First-principles data

1. gas-phase ion-pair formation e⁻ + tBuOH → CH3C(CH2)(CH3)OH⁺ (rearranged) + H⁻ + e⁻, parent molecule: tert-butanol: PBE0-D3(BJ)//ωB97X-D3(BJ) (remark: not checked against measurements) thermodynamic energy threshold E_thr at 0 K 9.40 eV
2. gas-phase dissociative electron attachment e⁻ + ReO(NMe2) → ReO + NMe2⁻: PBE0-D3(BJ)//ωB97X-D3(BJ) (remark: not checked against measurements; a ground state's spin is unsure; lacks the spin-orbit correction) thermodynamic energy threshold E_thr at 0 K 3.55 eV
3. the gas-phase dissociative electron attachment e⁻ + AlF(OH)2 → Al(OH)2 + F⁻: ωB97M-V//ωB97X-D3(BJ) (remark: not checked against measurements) thermodynamic energy threshold E_thr at 0 K 3.44 eV
4. dissociative electron attachment to gas-phase C2F5 yielding F⁻ and C2F4, parent molecule: pentafluoroethyl radical: B2GP-PLYP-D3(BJ)//ωB97X-D3(BJ) (remark: not checked against measurements) thermodynamic energy threshold E_thr at 0 K -0.25 eV
5. dissociative electron attachment to gas-phase ZnClBr yielding Cl⁻ and ZnBr: B2GP-PLYP-D3(BJ)//ωB97X-D3(BJ) (remark: not checked against measurements) thermodynamic energy threshold E_thr at 0 K 0.77 eV
6. gas-phase EI fragmentation LuOF + e⁻ → [LuO]⁺ + F + 2e⁻: CCSD(T)//ωB97X-D3(BJ) (remark: not checked against measurements) thermodynamic energy threshold E_thr at 0 K 12.40 eV
7. reaction Al(NH2)2(g) + e⁻ → Al(NH2)⁺(g) + NH2⁻(g) + e⁻: PBE0-D3(BJ)//ωB97X-D3(BJ) (remark: not checked against measurements) thermodynamic energy threshold E_thr at 0 K 10.47 eV
8. H⁻ + IrHCl⁺ ion-pair channel of gas-phase IrH2Cl under electron impact: ωB97M-V//ωB97X-D3(BJ) (remark: not checked against measurements) thermodynamic energy threshold E_thr at 0 K 11.33 eV